- Pd3Au (space group I4/mmm), -0.75% biaxial strain in the (100) plane: EAM (force field) cell volume per atom 15.2 Å³/atom
- BaMn2Bi2 (space group I4/mmm, No. 139), pressure: 1 GPa: MACE-MPA-0 (machine-learned potential) cell volume per atom 27.3 Å³/atom
- MgAl (space group P4/mmm): AM05 cell volume per atom 18.9 Å³/atom
- Cd3Hg2S4Te (space group Imm2, No. 44), pressure: 1 GPa: N12 cell volume per atom 26.5 Å³/atom